FeSi-type RuSi in P213, (100) surface / the study of adsorption in HSE06+D4 (starting from r2SCAN's structures) / ΔE_H* (HSE06+D4) -0.54 eV
CuScW2O8 in P2/c, element: O / r²SCAN / surface oxygen vacancy formation energy 4.35 eV
tetragonal NaTbO2 in #141, ion: Cu, by: interstitial, directions: 1 / a search for hops corrected in HSE06 (with a learned potential, which alone relaxed some or all structures) / HSE06 diffusion barrier for interstitial copper along the most favourable path 0.57 eV
orthorhombic Ce2Ta3O8Se2 in #58 / r²SCAN / D_calc 8.14 g/cc / decomposition energy ΔEd (compound minus competing phases) -24 meV per atom / atomization energy per atom 6.98 eV atom⁻¹
(100)-oriented monoclinic Sr2Ru3O8 surface in #12, slab: large / RPBE / DFT (RPBE) adsorption energy for H* -0.322 eV
tetragonal HfGeO4 (hafnium germanate) in #141, face: (2 1 3) / a learned potential, on slabs that it relaxed and DFT didn't / weighted surface energy ⟨γ⟩ from the Wulff construction (slabs optimised with an ML potential, not with DFT) 1.43 J m⁻² / fractional contribution of the dominant facet family to the Wulff surface area, using MLFF-relaxed rather than DFT-relaxed slabs 52 % / flatness of the Wulff construction from slabs optimized with a machine-learned interatomic potential and not with DFT 1 / elongation of the equilibrium crystal shape from slabs relaxed with a machine-learned potential rather than DFT 1.46 / Wulff shape sphericity (MLIP-relaxed slabs, no DFT relaxation) 0.89 / area fraction of {213} facets in the Wulff shape (MLIP-relaxed slabs, no DFT relaxation) 0.00 %
NbPd6Al in P4/mmm, (113) surface / r²SCAN / work function 4.7 eV
tetragonal Ta2B (ditantalum boride) in #87, (112) facet / r²SCAN / surface energy 3.4 J m⁻²
tetragonal Ga2SiTe in #122, Sb dopant on a Si site / a hydrogen-like model (on r2SCAN's band mass) (remark: a hydrogen-like estimate) / donor level below the CBM (HSE06) 0.01 eV / HSE06 energy separation between the deepest defect level and the nearest band edge 0.01 eV
rhombohedral Fe7Ga6 in #166 / r²SCAN / formation energy -0.1 eV atom⁻¹
(10-1)-oriented monoclinic Ti2VO5 surface in #15 / r2SCAN+U (remark: with the NH3 split) / adsorption energy for NH3 bound to a cationic metal or metalloid centre -2.05 eV
(011)-oriented triclinic Cs2GeO2 surface in #2 / r2SCAN+rVV10 / ionization energy 2.3 eV